Compound & System & Method & Separation between the hydrogen atom and each of its 3 nearest beryllium atoms [angstrom] & Longitudinal force constant Φ$_L$(H–Be) for the 3 Be atoms nearest to H [eV/Å²] & H–Be distance (4th nearest Be atom) [angstrom] & Spring constant along the line from hydrogen to the 4th closest beryllium atom [eV/Å²] \\
\hline
wurtzite BeO & H atom occupying an O lattice site, defect charge of +1 & PBEsol & 1.77 & -0.7 & 1.89 & -1.2 \\